First-principles data

HSE06 gives InAlO₂ [No. 33] a calculated smallest direct gap of 2.60 eV.